DFT results

HSE predicts that ScAlO₃ (scandium aluminate) [P6₃/mmc, #194] has a magnetization M of 0.00 μB/atom.